When SrRu2IrGa4 [R-3m] is calculated with r2SCAN, the density of states at the Fermi energy including spin-orbit interaction is 0.49 per eV per atom. When KLuO2 (potassium lutetium oxide) [#166] is calculated with r2SCAN, the ab-plane effective electron mass is 0.63 mₑ and the electron effective mass along the c axis is 0.65 mₑ. When BaGaIrO6 (barium gallium iridium oxide) [#149] is calculated with HSE06, the max abs(m) in Ir atomic spheres is 0.71 Bohr magnetons and the max abs(m) in O atomic spheres is 0.20 Bohr magnetons. We ran r2SCAN on ordered Y3Mg1.5Zn0.5 [#11] and found that its net magnetization is 0.054 T and its electron spin polarisation at εF is 5 %. When FeNi3B2 (iron nickel boride) [#42] is calculated with r2SCAN, the cell volume per atom is 8.7 Å³ per atom. When Y3Zr3NbN8 (yttrium zirconium niobium nitride) [#166] is calculated with r2SCAN, the average Bader charge of Y is 1.90 e, the average Bader charge of Zr is 2.21 e, the average Bader charge of Nb is 2.34 e and the average Bader charge of N is -1.84 e. When La7RhCl12 (lanthanum rhodium chloride) [#148] is calculated with r²SCAN+rVV10, the cell volume per atom is 33.5 Å³ per atom. When KCa12Si4O18(SO4)2F [#166] is calculated with r²SCAN shifted to the HSE06 gap, the absorption threshold for vertical transitions at α = 1 μm⁻¹ is 6.34 eV, the calculated excess of the optical onset over the energy gap is 0.33 eV, the absorption threshold for vertical transitions at α = 10 μm⁻¹ is 7.67 eV, the linear absorption coefficient (direct transitions, 589 nm) is 0.00 per μm and the photovoltaic efficiency limit of a 0.5 μm film from direct optical transitions is 0.0 %.